Computed values

## InScZnO4 in R3m
PBEsol results
volume per atom: 13 A^3/atom